DFT results

crystal, symmetry, functional, result
Ni2B, Pnma, DFT-r2SCAN, average Bader charge of Ni 0.11 e; average Bader charge of B -0.22 e
tetragonal BaAgInSn2, I4mm, DFT-r2SCAN, real part of the dielectric function at 633 nm -1.4; ε2 at 633 nm 16
hexagonal BaHfSe3, P6_3/mmc, r2SCAN+rVV10, computed band gap Eg 0.00 eV
hexagonal TiWNi6, P-6m2, DFT-r2SCAN, C_abs/V of a small sphere in water (400–700 nm) 7.5 μm²/μm³; C_abs/V of a small sphere in water (700–1350 nm) 2.4 μm²/μm³